DFT results

At the r2SCAN meta-GGA level, SnZn$_3$S$_2$F$_6$ in P$\bar{3}$m1 shows a mean Zn Bader volume of 11.9 Å3, a mean Sn Bader volume of 9.4 Å3, a mean S Bader volume of 26.3 Å3 and a mean F Bader volume of 13.9 Å3.

According to r2SCAN meta-GGA, scandium zirconium nitride (Sc$_2$ZrN) in Immm has a mean Sc Bader volume of 14.3 Å3, a mean Zr Bader volume of 30.4 Å3 and a mean N Bader volume of 14.4 Å3.